[r²SCAN+U + spin-orbit coupling] Sr2CoTaO6 (space group Fm-3m), electrons: maximum power factor divided by relaxation time at room temperature = 38 ×10¹⁰ W/(m K² s), maximum power factor divided by relaxation time at 600 K = 68 ×10¹⁰ W/(m K² s), maximum power factor divided by relaxation time at 900 K = 97 ×10¹⁰ W/(m K² s)
[PBEsol + spin-orbit coupling] tetragonal SrIrGa6 (space group P4/mmm, #123): root-mean-square Fermi velocity = 0.73 ×10⁶ m/s, ħω_ln = 11 meV, λ-weighted rms phonon frequency √⟨ω²⟩ = 15 meV, λ⟨(ħω)²⟩ = 110 meV², phonon energy at 50% of the integrated e-ph coupling strength λ = 12 meV, maximum phonon energy = 31 meV
[HSE06 + spin-orbit coupling] rhombohedral AgBiSe2: intrinsic Seebeck coefficient at room temperature with DOS scattering = -536 μV K⁻¹, intrinsic Seebeck coefficient at 600 K with DOS scattering = -272 μV K⁻¹, intrinsic Seebeck coefficient at 900 K with DOS scattering = -168 μV K⁻¹
[r²SCAN+rVV10] hexagonal KCuTe (space group P63/mmc, #194), at 300 K: phonon thermal conductivity = 3.1 W/m-K, lattice contribution to thermal conductivity in the isotopically pure limit = 3.1 W/m-K, lattice thermal conductivity at a grain size of 100 nm = 2.1 W/m-K, phonon thermal diffusivity = 2.1 mm²/s, CV per unit volume = 1.44 MJ/(m³ K), heat-capacity-weighted anharmonic phonon linewidth as a percentage of frequency = 2.0
[r2SCAN meta-GGA] RbBe2F5 (space group C2): NLO coefficient d_powder = 0.07 pm/V, d_max for E(2ω) ∥ E(ω) = 0.11 pm/V, Miller coefficient = 0.116 pm/V
[r²SCAN + spin-orbit coupling] orthorhombic RuAsP (space group Pmn21, #31) (remark: The undoped crystal's own electrons and holes change the coefficient by 10 μV/K or more up to 10¹⁸ per cm³ at 600 K and up to 10¹⁹ at 900 K, and the second set's often at heavier doping and lower temperature too. Those values hang on the gap, and on giving electrons and holes the same relaxation time. r2SCAN usually makes a gap too narrow. HSE06 gives these bands a gap of 0.98 eV): intrinsic Seebeck coefficient at room temperature with DOS scattering = 573 μV K⁻¹, intrinsic Seebeck coefficient at 600 K with DOS scattering = 101 μV K⁻¹, intrinsic Seebeck coefficient at 900 K with DOS scattering = -75 μV K⁻¹
[r²SCAN+U] rhombohedral MnSO3 (space group R-3, #148), at 600 K: a-axis lattice thermal conductivity of a single 100 nm grain = 1.3 W/m-K, κL ∥ b (within one 100 nm grain) = 1.3 W/m-K, lattice thermal conductivity κL of an individual 100 nm crystallite along the c axis = 1.5 W/m-K
[r²SCAN+U] monoclinic FeO (space group C2/c, #15), at 300 K: phonon thermal conductivity = 9.9 W/m-K, lattice contribution to thermal conductivity in the isotopically pure limit = 9.9 W/m-K, lattice thermal conductivity at a grain size of 100 nm = 7.0 W/m-K, phonon thermal diffusivity = 2.9 mm²/s, CV per unit volume = 3.39 MJ/(m³ K), heat-capacity-weighted anharmonic phonon linewidth as a percentage of frequency = 3.4; vs measured: FeO (wustite, Fm-3m): thermal conductivity = 10 W/(m K) (296 K)
[r2SCAN meta-GGA] monoclinic SrSc2F8 (space group C2/m, #12): maximum phonon wavenumber = 574 cm⁻¹, maximum longitudinal phonon frequency at the Gamma point = 574 cm⁻¹, phonon band centre = 286 cm⁻¹, first-moment Debye temperature = 549 K, width of the largest phonon bandgap = 0 cm⁻¹, ZPVE = 53.2 meV/atom
[r2SCAN meta-GGA] CsCl-type RuSi (space group Pm-3m, #221): maximum phonon energy = 60 meV
[r2SCAN meta-GGA] SrSc3(BO3)4 (space group R32) (remark: without LO-TO splitting): highest-frequency Γ mode without LO–TO splitting = 1263 cm⁻¹
[r2SCAN meta-GGA] orthorhombic LaIn2 (space group Imma, #74): rms vibrational amplitude of lanthanum along a single axis at T = 298 K = 0.094 angstrom, rms vibrational amplitude of indium along a single axis at T = 298 K = 0.110 angstrom
[r²SCAN + spin-orbit coupling] monoclinic Ca2P2S6 (space group P21/c, #14), conduction-band electrons: S (300 K, doping 1e+18 cm⁻³) = -616 μV K⁻¹, S (300 K, doping 1e+19 cm⁻³) = -419 μV K⁻¹, S (300 K, doping 1e+20 cm⁻³) = -234 μV K⁻¹, S (300 K, doping 1e+21 cm⁻³) = -101 μV K⁻¹
[HSE06 hybrid DFT] tetragonal ThOSe (space group P4/nmm, #129): clamped-ion dielectric permittivity ε(∞) = 7.12, refractive index n = 2.67, birefringence Δn = 0.117, sub-bandgap reflectance = 0.207, electronic dipole polarizability = 9.24 Å³ per formula unit
[r2SCAN meta-GGA] CuScZrS4 (space group Imma): rms displacement u_rms of Zr along [100] at T = 298 K = 0.082 angstrom, square root of the b-axis mean-square displacement of Zr at 298 K = 0.094 angstrom, u_rms of Zr along c at 298 K = 0.087 angstrom, rms displacement u_rms of S along [100] at T = 298 K = 0.085 angstrom, square root of the b-axis mean-square displacement of S at 298 K = 0.085 angstrom, u_rms of S along c at 298 K = 0.087 angstrom
[r²SCAN+U] CrZrSnO6 (space group P42nm), at 600 K: a-axis lattice thermal conductivity of a single 100 nm grain = 4.0 W/m-K, κL ∥ b (within one 100 nm grain) = 4.0 W/m-K, lattice thermal conductivity κL of an individual 100 nm crystallite along the c axis = 3.2 W/m-K